Within r2SCAN+rVV10, ErICl2 (C2/m) is found to have a nearest neighbours (Er–Cl) of 2.61 Å and a nearest neighbours (Er–I) of 2.99 Å.
Within r2SCAN, CoMn₄Ti₅ (P4/mmm, tetragonal) is found to have a nearest neighbours (Ti–Mn) of 2.57 Å and a nearest neighbours (Ti–Co) of 2.60 Å.
Within r2SCAN+rVV10, In2Nb3S6 (R32) is found to have a nearest neighbours (Nb–S) of 2.48 Å and a nearest neighbours (In–S) of 2.86 Å.
Na2NpCl5 (Cmcm) was studied in r2SCAN+U, where its nearest neighbours (Np–Cl) equals 2.69 Å and its nearest neighbours (Na–Cl) equals 2.75 Å.
AlGd (Cmcm, orthorhombic) was studied in r2SCAN, where its nearest neighbours (Al–Al) equals 2.69 Å and its nearest neighbours (Gd–Al) equals 3.09 Å.
CaAl2Ge2 (P-3m1) was studied in r2SCAN, where its nearest neighbours (Al–Ge) equals 2.53 Å and its nearest neighbours (Ca–Ge) equals 3.05 Å.
Hf₄InTi (C2/m, monoclinic) was studied in r2SCAN, where its nearest neighbours (Hf–Hf) equals 3.04 Å, its nearest neighbours (Hf–In) equals 3.08 Å and its nearest neighbours (Hf–Ti) equals 3.08 Å.
Rb₂S₂Tl (Cmc2₁, orthorhombic) was studied in r2SCAN+rVV10, where its nearest neighbours (Tl–S) equals 2.74 Å and its nearest neighbours (Rb–S) equals 3.18 Å.
Cl₇KPu₂ (Cmmm, orthorhombic) was studied in r2SCAN+rVV10, where its nearest neighbours (Pu–Cl) equals 2.70 Å and its nearest neighbours (K–Cl) equals 3.66 Å.
C20H20AgF6N4Sb (I-4) was studied in r2SCAN+rVV10, where its nearest neighbours (C–H) equals 1.08 Å, its nearest neighbours (C–N) equals 1.34 Å, its nearest neighbours (Sb–F) equals 1.89 Å and its nearest neighbours (Ag–N) equals 2.30 Å.
Within r2SCAN, Si₄Y₃Zn₂ (C2/m, monoclinic) is found to have a nearest neighbours (Zn–Si) of 2.33 Å and a nearest neighbours (Y–Si) of 3.04 Å.
Within r2SCAN, AlAs₂KO₇ (P-1, triclinic) is found to have a nearest neighbours (As–O) of 1.65 Å, a nearest neighbours (Al–O) of 1.87 Å and a nearest neighbours (K–O) of 2.77 Å.
Within r2SCAN+U, K₃O₉Pu₂Y (C2, monoclinic) is found to have a nearest neighbours (Pu–O) of 1.94 Å, a nearest neighbours (Y–O) of 2.17 Å and a nearest neighbours (K–O) of 2.87 Å.
Within r2SCAN, Ge₂LaLi (Pnma, orthorhombic) is found to have a nearest neighbours (Ge–Ge) of 2.53 Å, a nearest neighbours (Li–Ge) of 2.62 Å and a nearest neighbours (La–Ge) of 3.15 Å.
FrPbSn (P4/nmm, tetragonal) was studied in r2SCAN, where its nearest neighbours (Pb–Sn) equals 3.15 Å and its nearest neighbours (Fr–Sn) equals 4.04 Å.
Within r2SCAN, Sr2Pd4SnGe3 (P-4m2) is found to have a nearest neighbours (Pd–Ge) of 2.53 Å, a nearest neighbours (Pd–Sn) of 2.67 Å and a nearest neighbours (Sr–Pd) of 3.35 Å.
Within r2SCAN, In₄Ni₂Y₅ (Pbam, orthorhombic) is found to have a nearest neighbours (Y–Ni) of 2.75 Å, a nearest neighbours (Ni–In) of 2.82 Å and a nearest neighbours (Y–In) of 3.15 Å.
Within r2SCAN+rVV10, thorium monoarsenide (ThAs) (Fm-3m, cubic) is found to have a nearest neighbours (Th–As) of 3.00 Å.
Within r2SCAN+U, AcCo₄O₈ (C2/m, monoclinic) is found to have a nearest neighbours (Co–O) of 1.86 Å and a nearest neighbours (Ac–O) of 2.48 Å.
Within r2SCAN, Al₄Ca₂CuGa₃ (P-4m2, tetragonal) is found to have a nearest neighbours (Cu–Al) of 2.52 Å, a nearest neighbours (Ga–Al) of 2.52 Å and a nearest neighbours (Ca–Al) of 3.21 Å.
Within r2SCAN, Ag₂Pd₁₅Y₂ (R-3m, rhombohedral) is found to have a nearest neighbours (Pd–Pd) of 2.58 Å, a nearest neighbours (Ag–Ag) of 2.67 Å and a nearest neighbours (Y–Pd) of 3.10 Å.
C₂₀H₁₈Br₂O₄ (P-1, triclinic) was studied in r2SCAN+rVV10, where its nearest neighbours (C–H) equals 1.08 Å, its nearest neighbours (C–O) equals 1.22 Å, its nearest neighbours (C–C) equals 1.36 Å and its nearest neighbours (C–Br) equals 2.00 Å.
Within r2SCAN, Ba₂O₆Pu (C2/m, monoclinic) is found to have a nearest neighbours (Pu–O) of 1.95 Å and a nearest neighbours (Ba–O) of 2.68 Å.
Within r2SCAN, CoCuPd₂ (R3m, rhombohedral) is found to have a nearest neighbours (Co–Pd) of 2.62 Å and a nearest neighbours (Pd–Cu) of 2.65 Å.
CdKLiSe₂ (P3m1, trigonal) was studied in r2SCAN+rVV10, where its nearest neighbours (Li–Se) equals 2.59 Å, its nearest neighbours (Cd–Se) equals 2.60 Å and its nearest neighbours (K–Se) equals 3.25 Å.
C₉H₁₂N₂O₃ (P-1, triclinic) was studied in r2SCAN+rVV10, where its nearest neighbours (C–H) equals 1.08 Å, its nearest neighbours (C–O) equals 1.21 Å, its nearest neighbours (C–N) equals 1.30 Å and its nearest neighbours (C–C) equals 1.38 Å.
Within r2SCAN, Al₃Ge₄Ho₂ (Cmce, orthorhombic) is found to have a nearest neighbours (Al–Ge) of 2.50 Å and a nearest neighbours (Ho–Ge) of 3.03 Å.
Ga₃In₂Zn₂ (C2/m, monoclinic) was studied in r2SCAN, where its nearest neighbours (Zn–Zn) equals 2.50 Å, its nearest neighbours (Zn–Ga) equals 2.66 Å and its nearest neighbours (Zn–In) equals 2.78 Å.
Within r2SCAN, BaIn₄Rh₂Sr (Amm2, orthorhombic) is found to have a nearest neighbours (Rh–In) of 2.77 Å, a nearest neighbours (Ba–Rh) of 3.00 Å and a nearest neighbours (Sr–Rh) of 3.04 Å.
Within r2SCAN+U, F₉MnTl₃Zn₂ (P-3m1, trigonal) is found to have a nearest neighbours (Zn–F) of 2.04 Å, a nearest neighbours (Mn–F) of 2.13 Å and a nearest neighbours (Tl–F) of 2.93 Å.
Al2TeS4 (I4/m) was studied in r2SCAN, where its nearest neighbours (Al–S) equals 2.27 Å and its nearest neighbours (Te–S) equals 2.70 Å.
Within r2SCAN+rVV10, PRbZn (P-6m2, hexagonal) is found to have a nearest neighbours (Zn–P) of 2.35 Å and a nearest neighbours (Rb–Zn) of 3.57 Å.